Simulation summary

Compound, Space group, Case, expt., Functional, Result
Fe3Li2O5, Pnna, transition: Néel, -, r²SCAN+U fit to orders, mean-field Néel temperature T_N from energy mapping 972 K; Curie-Weiss temperature from energy mapping -920 K; magnon bandwidth from energy mapping 118 meV; magnon velocity vm by energy-mapping analysis 27.0 km/s
F3Li2Mn, P4/mmm, transition: Néel, -, r²SCAN fit to orders, mean-field Néel temperature T_N from energy mapping 465 K; Curie-Weiss temperature from energy mapping -527 K; magnon bandwidth from energy mapping 33 meV; magnon velocity vm by energy-mapping analysis 7.4 km/s
Li2O5V3, P4_2/m, transition: Néel, -, r²SCAN+U fit to orders, mean-field Néel temperature T_N from energy mapping 810 K; Curie-Weiss temperature from energy mapping -773 K; magnon bandwidth from energy mapping 215 meV; magnon velocity vm by energy-mapping analysis 50.7 km/s
alpha-nickel(II) sulfide, P6_3/mmc, transition: Néel, "Curie-Weiss temperature = -3000 K (β, NiAs type, powder, approximate, fit 300-750 K, magnetic susceptibility)", r²SCAN fit to orders, mean-field Néel temperature T_N from energy mapping 1102 K; Curie-Weiss temperature from energy mapping -1102 K; magnon bandwidth from energy mapping 457 meV; magnon velocity vm by energy-mapping analysis 187.3 km/s
K3OsNb2O6(BO3)2, Ima2, transition: Néel, -, r²SCAN fit to orders, mean-field Néel temperature T_N from energy mapping 345 K; Curie-Weiss temperature from energy mapping -470 K; magnon bandwidth from energy mapping 49 meV; magnon velocity vm by energy-mapping analysis 26.4 km/s
Cl9Mn2NSr4, P-42_1m, transition: Néel, -, r²SCAN+U+rVV10 fit to orders, mean-field Néel temperature T_N from energy mapping 653 K; Curie-Weiss temperature from energy mapping -1953 K; magnon bandwidth from energy mapping 95 meV
TlRuO3, R-3, transition: Néel, -, r²SCAN fit to orders, mean-field Néel temperature T_N from energy mapping 1070 K; Curie-Weiss temperature from energy mapping -1129 K
IrMg3O6, Ia-3, transition: Néel, -, r²SCAN fit to orders, mean-field Néel temperature T_N from energy mapping 279 K; Curie-Weiss temperature from energy mapping -305 K; magnon bandwidth from energy mapping 48 meV; magnon velocity vm by energy-mapping analysis 20.0 km/s
Al6Ge3Mn4Ni5O24, C2/m, transition: Néel, -, r²SCAN fit to orders, mean-field Néel temperature T_N from energy mapping 160 K; Curie-Weiss temperature from energy mapping -213 K; magnon bandwidth from energy mapping 65 meV; magnon velocity vm by energy-mapping analysis 7.8 km/s
orthorhombic LaFeO3, Pnma, transition: Néel, "Curie-Weiss temperature = -2000 K (very approximate, Curie-Weiss law poorly obeyed)", r²SCAN fit to orders, mean-field Néel temperature T_N from energy mapping 1129 K; Curie-Weiss temperature from energy mapping -1313 K; magnon bandwidth from energy mapping 120 meV; magnon velocity vm by energy-mapping analysis 41.1 km/s
K2Ba3Nb2Re2O13, Cmcm, transition: Néel, -, r²SCAN fit to orders, mean-field Néel temperature T_N from energy mapping 457 K; Curie-Weiss temperature from energy mapping -1173 K; magnon bandwidth from energy mapping 154 meV; magnon velocity vm by energy-mapping analysis 93.7 km/s